Computed values

Crystal & Case & Method & Remark & Thermochemical threshold at 0 K [eV] \\
\hline
the gas-phase dissociative electron attachment e⁻ + MoCl4(OMe) → MoCl4 + OCH3⁻ & - & r2SCAN-D4//ωB97X-D3(BJ) & not checked against measurements & 0.88 \\
reaction ZrF(OH)$_{3}$(g) + e⁻ → ZrF(OH)$_{2}$⁺(g) + OH⁻(g) + e⁻ & - & r2SCAN-D4//ωB97X-D3(BJ) & not checked against measurements & 10.47 \\
gas-phase electron-impact dissociative ionization GaClI + e⁻ → Cl⁺ + GaI + 2e⁻ & - & r2SCAN-D4//ωB97X-D3(BJ) & not checked against measurements & 15.44 \\
the gas-phase dissociative ionization e⁻ + Mo(CO)3(PH3) → Mo(CO)2(PH3)⁺ + CO + 2 e⁻ & - & PBE0-D3(BJ)//ωB97X-D3(BJ) & not checked against measurements; a ground state's spin is unsure & 9.19 \\
gas-phase dissociative electron attachment e⁻ + Zr(NHMe)(OMe)3 → Zr(OMe)3 + NHMe⁻ & - & ωB97M-V//ωB97X-D3(BJ) & not checked against measurements & 3.47 \\
gas-phase dissociative ionization e⁻ + In(iPr)3 → In(iPr)2 + iPr⁺ + 2 e⁻ & - & PBE0-D3(BJ)//ωB97X-D3(BJ) & not checked against measurements & 9.42 \\
the gas-phase dissociative electron attachment e⁻ + GaH3(OH2) → GaH2(OH2) + H⁻ & - & ωB97M-V//ωB97X-D3(BJ) & not checked against measurements & 2.73 \\
gas-phase dissociative ionization e⁻ + AlCl2(NMe3) → AlCl(NMe3) + Cl⁺ + 2 e⁻ & - & ωB97M-V//ωB97X-D3(BJ) & not checked against measurements & 16.60 \\
dissociative electron attachment to gas-phase WCl$_{3}$Br yielding WCl$_{2}$Br⁻ + Cl & - & r2SCAN-D4//ωB97X-D3(BJ) & not checked against measurements & 2.23 \\
gas-phase dissociative ionization e⁻ + Me2O → OCH3 + CH3⁺ + 2 e⁻ & parent molecule: dimethyl ether & ωB97M-V//ωB97X-D3(BJ) & - & 13.22 \\
gas-phase electron-impact dissociative ionization ReOF$_{2}$ + e⁻ → F⁺ + ReOF + 2e⁻ & - & PBE0-D3(BJ)//ωB97X-D3(BJ) & not checked against measurements & 22.82 \\
gas-phase electron-impact dissociative ionization WHCl$_{2}$ + e⁻ → H⁺ + WCl$_{2}$ + 2e⁻ & - & CCSD(T)//ωB97X-D3(BJ) & not checked against measurements; a ground state's spin is unsure & 16.55 \\
gas-phase DEA reaction Si(SiH$_{3}$)F + e⁻ → Si(SiH$_{3}$) + F⁻ & - & PBE0-D3(BJ)//ωB97X-D3(BJ) & not checked against measurements & 2.55 \\
electron-induced heterolytic cleavage RhFCl$_{2}$ → RhFCl⁺ + Cl⁻ in the gas phase & - & PBE0-D3(BJ)//ωB97X-D3(BJ) & not checked against measurements; a ground state's spin is unsure & 9.04 \\
gas-phase dissociative electron attachment e⁻ + AlH(NEtMe2) → AlH⁻ + NEtMe2 & - & ωB97M-V//ωB97X-D3(BJ) & not checked against measurements & 0.64 \\
the gas-phase dissociative electron attachment e⁻ + GaMe2(dmp) → GaMe2 + dmp⁻ & dmp: 3-dimethylaminopropyl & r2SCAN-D4//ωB97X-D3(BJ) & not checked against measurements & 3.70 \\
e + AsO$_{2}$ → O + AsO+ + 2e (dissociative ionization, gas phase) & - & ωB97M-V//ωB97X-D3(BJ) & not checked against measurements & 11.84 \\
gas-phase dissociative ionization e⁻ + WCp(CO)(NO) → WCp(NO) + CO⁺ + 2 e⁻ & - & PBE0-D3(BJ)//ωB97X-D3(BJ) & not checked against measurements; the double hybrid and the other functionals disagree; a ground state's spin is unsure & 16.56 \\
gas-phase dissociative ionization e⁻ + AlMe2(CH2SiMe3) → AlMe(CH2SiMe3)⁺ (rearranged) + CH3 + 2 e⁻ & - & B2GP-PLYP-D3(BJ)//ωB97X-D3(BJ) & not checked against measurements & 9.13 \\
electron-induced heterolytic cleavage GaFI$_{2}$ → GaI$_{2}$⁺ + F⁻ in the gas phase & - & r2SCAN-D4//ωB97X-D3(BJ) & not checked against measurements & 9.20 \\
the gas-phase dissociative ionization e⁻ + SiMe3(NHSiMe3) → SiMe2(NHSiMe3)⁺ + CH3 + 2 e⁻ & - & PBE0-D3(BJ)//ωB97X-D3(BJ) & not checked against measurements & 9.23 \\
the gas-phase dissociative ionization e⁻ + GeClI3 → GeClI2 + I⁺ + 2 e⁻ & - & r2SCAN-D4//ωB97X-D3(BJ) & not checked against measurements & 12.62 \\
gas-phase dissociative ionization e⁻ + YH(OMe)2 → YH(OMe)⁺ + OCH3 + 2 e⁻ & - & PBE0-D3(BJ)//ωB97X-D3(BJ) & not checked against measurements & 10.43 \\
the gas-phase dissociative electron attachment e⁻ + GeCl3(NMe2) → GeCl3⁻ + NMe2 & - & B2GP-PLYP-D3(BJ)//ωB97X-D3(BJ) & not checked against measurements & -0.66 \\